DFT results

Formula  Case  Functional  Remark  Directionally averaged static relative permittivity ε_r  ε_s along a  Static dielectric tensor component ε_bb  Static permittivity ε_c
anatase TiO2 with 3 P for Ti and 1 Li for Ti in 16 formula units  lowest arrangement found, stress-free, space group P1, the ideal anatase cell's axes a ≤ b, single domain at 0 K and fixed strain  DFT-PBEsol  the same calculation in r2SCAN+rVV10 missed its lab check  30.2  36.5  33.3  20.6